{"compound": "3C-silicon carbide", "system": "Be_Si, charge -1, 1 unpaired electron", "method": "GGA-PBEsol", "remark": "its small supercell probably lowers the symmetry; from a small supercell, whose images affect the defect strongly", "d(Be–C) to the closest C atom [Å]": 1.84, "Be–C distance (2nd to 3rd nearest C atoms) [Å]": 1.85, "Be–C distance (4th nearest C atom) [Å]": 2.12}